{"compound": "reaction Al(acac)* → Al* + acac* on Al/Cu-terminated η2-CuAl(001) (axes b < c < a)", "system": "acac: acetylacetonate", "method": "harmonic transition-state theory on RPBE//rev-vdW-DF2", "remark": "DFT didn't follow the whole path", "log10(k_f/s⁻¹) at 200 °C": 8.7, "log10(k_f/s⁻¹) at 300 °C": 9.7, "log10(k_f/s⁻¹) at 400 °C": 10.5, "log10(k_rev/s⁻¹) at 300 °C, per site at unit coverages": 7.5}